When electrons in SrZr(PO4)2 in P-1 is calculated with r2SCAN with spin–orbit coupling (remark: The electrons are so heavy that they may hop rather than move in bands, which the calculation assumes), the absolute Seebeck coefficient S(T = 600 K) at doping level N = 1e+18 cm⁻³ is -786 μV/K, the absolute Seebeck coefficient S(T = 600 K) at doping level N = 1e+19 cm⁻³ is -587 μV/K, the absolute Seebeck coefficient S(T = 600 K) at doping level N = 1e+20 cm⁻³ is -389 μV/K and the absolute Seebeck coefficient S(T = 600 K) at doping level N = 1e+21 cm⁻³ is -190 μV/K.
We ran HSE06 with spin–orbit coupling on holes in BaBPO5 in P3221, no. 154 and found that its absolute Seebeck coefficient S(T = 600 K) at doping level N = 1e+18 cm⁻³ is 695 μV/K, its absolute Seebeck coefficient S(T = 600 K) at doping level N = 1e+19 cm⁻³ is 497 μV/K, its absolute Seebeck coefficient S(T = 600 K) at doping level N = 1e+20 cm⁻³ is 300 μV/K and its absolute Seebeck coefficient S(T = 600 K) at doping level N = 1e+21 cm⁻³ is 108 μV/K.
When electrons in BaSrBiSbO6 in R3 is calculated with r2SCAN with spin–orbit coupling, the absolute Seebeck coefficient S(T = 600 K) at doping level N = 1e+18 cm⁻³ is -598 μV/K, the absolute Seebeck coefficient S(T = 600 K) at doping level N = 1e+19 cm⁻³ is -401 μV/K, the absolute Seebeck coefficient S(T = 600 K) at doping level N = 1e+20 cm⁻³ is -216 μV/K and the absolute Seebeck coefficient S(T = 600 K) at doping level N = 1e+21 cm⁻³ is -89 μV/K.
When negative charge carriers (e⁻) in aluminum niobium oxide (AlNbO4) in P2/c, no. 13 is calculated with r2SCAN with spin–orbit coupling, the absolute Seebeck coefficient S(T = 600 K) at doping level N = 1e+18 cm⁻³ is -751 μV/K, the absolute Seebeck coefficient S(T = 600 K) at doping level N = 1e+19 cm⁻³ is -553 μV/K, the absolute Seebeck coefficient S(T = 600 K) at doping level N = 1e+20 cm⁻³ is -358 μV/K and the absolute Seebeck coefficient S(T = 600 K) at doping level N = 1e+21 cm⁻³ is -183 μV/K.